Computed values

CrTiSi3C5 (P3m1) was studied in r2SCAN, where its largest on-site spin moment equals 1.936 Bohr magnetons.

Within HSE06, NbWTiO9 (P3m1) (at the lattice parameters of NbWIrO9) is found to have a largest on-site spin moment of 0.605 Bohr magnetons.

SrPbFeNbO6 (F-43m) was studied in HSE06 (remark: not the ground state), where its largest on-site spin moment equals 4.190 Bohr magnetons.

NaMoIn2F6 (Fm-3m) was studied in r2SCAN+rVV10, where its largest on-site spin moment equals 1.954 Bohr magnetons.

NiGeO3 (R-3) was studied in r2SCAN+SOC, where its largest on-site spin moment equals 1.674 Bohr magnetons and its largest single-atom μ_orb (magnitude) equals 0.082 Bohr magnetons.

Within HSE06, NaGdSe2 (R-3m) (-2.4% (0001) biaxial strain) is found to have a largest on-site spin moment of 7.033 Bohr magnetons, an E(ε) − E(0) of 9.656 meV/atom and a direction-averaged in-plane stress σip (positive for tension) of -2.528 GPa.

ZnFeP2O7 (P1) was studied in WC, where its largest on-site spin moment equals 3.628 Bohr magnetons.

Within PBEsol+SOC, Cs2KCuF6 double perovskite is found to have a largest on-site spin moment of 1.069 Bohr magnetons and a largest single-atom μ_orb (magnitude) of 0.096 Bohr magnetons.

FeF4 (Cmmm) (+1.5% uniaxial strain along [100]) was studied in HSE06 (remark: not the ground state), where its largest on-site spin moment equals 3.333 Bohr magnetons.

Within r2SCAN, TiPtAl2 (Fm-3m) (remark: doubtful) is found to have a largest on-site spin moment of 1.603 Bohr magnetons.

Within PBEsol+SOC, LaMnSbO6 (P312) is found to have a largest on-site spin moment of 2.690 Bohr magnetons and a largest single-atom μ_orb (magnitude) of 0.023 Bohr magnetons.

Within LDA, manganese(III) fluoride (MnF3) (R-3c) (at the lattice parameters of CoF3) is found to have a largest on-site spin moment of 3.869 Bohr magnetons. When unstrained MnF3 (monoclinic, C2/c) is measured, the ordered moment is 4 μB (for Mn, neutron diffraction).